According to DFT (r2SCAN), Mn2Ba2O5 (Ama2, no. 40) has a volume of 15 Å³ per atom. According to DFT (r2SCAN), a (01-11) slab of hexagonal lanthanum oxide (P-3m1, no. 164) has an E_vac − E_VBM of 5.0 eV. According to DFT (r2SCAN), AlNiBa2N3 (P-1, no. 2) has an E_form of -0.8 eV per atom. At the DFT (r2SCAN) level, AlMnFe2 (P4/mmm, no. 123) shows an E(lowest collinear) − E(spin spiral) of 0.0 meV per magnetic atom, a turn angle per unit length of the magnetic spiral of 0 ° per nm, a canting angle from collinear alignment of the spin spiral's closest spins that rotate relative to each other of 0.00 degrees and a proportion of the spin-twist energy penalty cancelled by competing interactions of 90 %. At the DFT (r2SCAN) level, AuAlSi2 (C2/m) shows a magnetic moment per atom of 0.0 Bohr magnetons per atom. According to DFT (r2SCAN), Ni5Ca (P6/mmm, no. 191) has a bulk elastic modulus of 139 GPa. At the DFT (r2SCAN) level, BaGe2NbN5 (P2_12_12_1, no. 19) shows a volume of 15 Å³ per atom. According to r2SCAN+rVV10, GeB2Se5 (C222_1, no. 20) has a magnetic moment per atom of 0.0 Bohr magnetons per atom.